According to DFT (LDA), CsAuZn2 (No. 166) has a formation enthalpy of -0.19 eV per atom.